{"compound": "C5FeO5", "space_group": "C2/c, #15", "system": "under 1 GPa", "method": "r²SCAN+rVV10", "remark": "doubtful", "directionally averaged hole effective mass (harmonic mean) [mₑ]": 5.486}
{"compound": "L21 GaFe2Ti", "system": "(001) biaxial strain, ε∥ = +1.5%, ε⊥ = 0", "method": "r2SCAN", "remark": "doubtful", "mean nearest-neighbour distance [Å]": 2.531, "minimum distance from Ti to its nearest neighbors [Å]": 2.531, "longest Ti–neighbour distance in the first coordination sphere [Å]": 2.531}